Crystal	Symmetry	Functional	ΔEf [eV atom⁻¹]
C₁₇H₃₈N₄O₃	P1, no. 1	r2SCAN+rVV10	-0.22
Rb2UI2Cl4	I4/mmm	r2SCAN+U	-1.95
La-Ni-Ga compound La₂Ni₃Ga₂	Cmcm, no. 63	r²SCAN	-0.47
COSCl2	P21/c	r2SCAN+rVV10	-0.51
NaAgF5	C2/c	r²SCAN	-1.61
potassium lithium rhodium fluoride K₂LiRh₃F₁₂	R-3m, no. 166	r²SCAN	-2.25
Ca2Ag5Zn12	R-3m	r²SCAN	-0.17
Y₄BSeS₂	I-4m2, no. 119	r²SCAN	-1.78
V-Mo compound VMo₅	Cmmm, no. 65	r²SCAN	-0.08
Sn₂Rb₃I₅Br₂	I4/mmm, no. 139	r2SCAN+rVV10	-1.15
Sr-Ni-Zn compound Sr₃Ni₃Zn	Cmcm, no. 63	r²SCAN	-0.03
Mg-Zn-In compound Mg₆ZnIn₅	P2/m, no. 10	r²SCAN	-0.11